Calculated properties

[PBEsol] orthorhombic NbRh (No. 51): near-Fermi-level density of states (DOS, window half-width ≈ 0.4 eV) = 0.886 states/eV per atom, Voigt–Reuss–Hill shear modulus = 81.21 GPa, isotropic Young's modulus in the Voigt–Reuss–Hill (VRH) scheme = 219.1 GPa, Poisson's ratio (Voigt–Reuss–Hill average) = 0.349, polycrystalline P-wave velocity = 5.748 km/s, aggregate shear-wave velocity VS = 2.768 km/s
[r²SCAN] monoclinic RhCo2Ni8 (No. 12), -2.4% biaxial strain in the (010) plane: near-Fermi-level density of states (DOS, window half-width ≈ 0.4 eV) = 1.026 states/eV per atom, spin polarisation in the vicinity of the Fermi level = -70.56 %, largest single-site spin moment (m_max) = 1.939 Bohr magnetons
[r²SCAN+rVV10] monoclinic Mo3PtS4Te4 (No. 10): near-Fermi-level density of states (DOS, window half-width ≈ 0.4 eV) = 0.398 states/eV per atom
[r²SCAN+rVV10] trigonal PdNi4Cu4In3 (No. 156), at 3 GPa: near-Fermi-level density of states (DOS, window half-width ≈ 0.4 eV) = 0.493 states/eV per atom
[PBEsol] Cr6AgSe8 (R-3), on the lattice of Mo6AgSe8: near-Fermi-level density of states (DOS, window half-width ≈ 0.4 eV) = 0.622 states/eV per atom
[optB86b-vdW] trigonal InBi4Se7 (No. 164), +2% biaxial strain in the (0001) plane (remark: doubtful: the average over energy may be far from the value at the Fermi level itself, and can even change the other way): near-Fermi-level density of states (DOS, window half-width ≈ 0.4 eV) = 0.252 states/eV per atom
[optB88-vdW] orthorhombic Lu2Zn3Si (No. 69): near-Fermi-level density of states (DOS, window half-width ≈ 0.4 eV) = 0.491 states/eV per atom
[PBEsol] Pt6Cu8SnPb (P-1), -1.5% biaxial strain in the (001) plane: near-Fermi-level density of states (DOS, window half-width ≈ 0.4 eV) = 0.344 states/eV per atom, total energy per atom referenced to zero strain = 4.749 meV atom⁻¹, mean in-plane normal stress in the tension-positive convention = -3.671 GPa
[OFR2] tetragonal CrZr2NbN4 (No. 119), spins alternating (001) planes: near-Fermi-level density of states (DOS, window half-width ≈ 0.4 eV) = 0.366 states/eV per atom, largest single-site spin moment (m_max) = 2.825 Bohr magnetons
[rev-vdW-DF2] monoclinic NbTa2W8 (No. 12): near-Fermi-level density of states (DOS, window half-width ≈ 0.4 eV) = 0.432 states/eV per atom
[PBEsol] trigonal Ge3Si2C (No. 156), -1.5% uniaxial strain along [0001]: near-Fermi-level density of states (DOS, window half-width ≈ 0.4 eV) = 0.153 states/eV per atom, total energy per atom referenced to zero strain = 2.883 meV atom⁻¹, σ_uniaxial (tensile > 0) = -3.321 GPa
[rev-vdW-DF2] WV3S2Se6 (P3m1), on the lattice of WMo3S2Se6: near-Fermi-level density of states (DOS, window half-width ≈ 0.4 eV) = 0.440 states/eV per atom, spin polarisation in the vicinity of the Fermi level = -14.82 %, largest single-site spin moment (m_max) = 0.829 Bohr magnetons
[r²SCAN+SOC] orthorhombic TiIrSi (No. 62): near-Fermi-level density of states (DOS, window half-width ≈ 0.4 eV) = 0.610 states/eV per atom
[WC] monoclinic Ga2AlTe4 (No. 5) (remark: doubtful: the cells may differ in a second way, such as a distortion that only some of them made, so their differences needn't come from the stated change): near-Fermi-level density of states (DOS, window half-width ≈ 0.4 eV) = 0.452 states/eV per atom
[rSCAN] orthorhombic Co3Ru3Al5Ge (No. 35): near-Fermi-level density of states (DOS, window half-width ≈ 0.4 eV) = 0.448 states/eV per atom
[BEEF-vdW] monoclinic WTiSSe3 (No. 12): near-Fermi-level density of states (DOS, window half-width ≈ 0.4 eV) = 0.574 states/eV per atom
[PBEsol] monoclinic Cd2V3O8 (No. 12): near-Fermi-level density of states (DOS, window half-width ≈ 0.4 eV) = 0.501 states/eV per atom, spin polarisation in the vicinity of the Fermi level = 75.62 %, largest single-site spin moment (m_max) = 0.975 Bohr magnetons
[HSE06] trigonal TaNb6WC4 (No. 156), -0.5% biaxial strain in the (0001) plane: near-Fermi-level density of states (DOS, window half-width ≈ 0.4 eV) = 0.278 states/eV per atom, total energy per atom referenced to zero strain = 1.164 meV atom⁻¹, mean in-plane normal stress in the tension-positive convention = -2.771 GPa
[rVV10] TaW3Se7Te (P3m1): near-Fermi-level density of states (DOS, window half-width ≈ 0.4 eV) = 0.274 states/eV per atom
[HSE06] trigonal ZrTaC2 (No. 164): near-Fermi-level density of states (DOS, window half-width ≈ 0.4 eV) = 0.198 states/eV per atom, Voigt–Reuss–Hill shear modulus = 218.3 GPa, isotropic Young's modulus in the Voigt–Reuss–Hill (VRH) scheme = 524.0 GPa, C11 = 571.2 GPa, C12 = 142.3 GPa, C13 = 159.5 GPa
[PBEsol] trigonal FeCoRuGe (No. 156), P3m1 order with 33% unlike pairs: near-Fermi-level density of states (DOS, window half-width ≈ 0.4 eV) = 0.850 states/eV per atom, spin polarisation in the vicinity of the Fermi level = -29.49 %, largest single-site spin moment (m_max) = 2.907 Bohr magnetons
[r²SCAN] tetragonal SrScS2 (No. 123): near-Fermi-level density of states (DOS, window half-width ≈ 0.4 eV) = 0.479 states/eV per atom, energy difference ΔE with respect to the R-3m ordered configuration = 157.1 meV atom⁻¹
[vdW-DF2] hexagonal NbTe2 (No. 194), -1% biaxial strain in the (0001) plane: near-Fermi-level density of states (DOS, window half-width ≈ 0.4 eV) = 0.683 states/eV per atom
[r²SCAN] orthorhombic Nb3Mo13 (No. 38), -2.4% biaxial strain in the (001) plane, other dimensions held: near-Fermi-level density of states (DOS, window half-width ≈ 0.4 eV) = 0.508 states/eV per atom, total energy per atom referenced to zero strain = 35.47 meV atom⁻¹, mean in-plane normal stress in the tension-positive convention = -15.71 GPa
[r²SCAN] Y2BiTe (Imma): near-Fermi-level density of states (DOS, window half-width ≈ 0.4 eV) = 0.402 states/eV per atom, energy difference ΔE with respect to the R-3m ordered configuration = -2.221 meV atom⁻¹
[optPBE-vdW] hexagonal Hf6MnAsP (No. 174), spins ferromagnetic: near-Fermi-level density of states (DOS, window half-width ≈ 0.4 eV) = 0.809 states/eV per atom, spin polarisation in the vicinity of the Fermi level = 0.08 %
[BEEF-vdW] delta-MoN (P63mc): near-Fermi-level density of states (DOS, window half-width ≈ 0.4 eV) = 0.415 states/eV per atom
[PBEsol] orthorhombic BaCaZn2Bi4 (No. 74), on the lattice of BaCaCd2Bi4 (remark: doubtful): near-Fermi-level density of states (DOS, window half-width ≈ 0.4 eV) = 0.412 states/eV per atom
[PBEsol] hexagonal ZrCo6Sn4Si2 (No. 187): near-Fermi-level density of states (DOS, window half-width ≈ 0.4 eV) = 0.855 states/eV per atom
[HSE06] cubic NbSTe (No. 216): near-Fermi-level density of states (DOS, window half-width ≈ 0.4 eV) = 0.494 states/eV per atom
[HSE06] hexagonal Sc3As2Bi (No. 194): near-Fermi-level density of states (DOS, window half-width ≈ 0.4 eV) = 0.228 states/eV per atom
[r²SCAN] trigonal TaNbNi4 (No. 164): near-Fermi-level density of states (DOS, window half-width ≈ 0.4 eV) = 1.239 states/eV per atom